[PBEsol+D3(BJ)] rhombohedral Sn4Se7S in R3m (remark: doubtful: it includes the strain energy of another functional's geometry): energy of mixing ΔE_mix (reference states: SnS2 and SnSe2, both in space group Fd-3m) = 1.683 meV/atom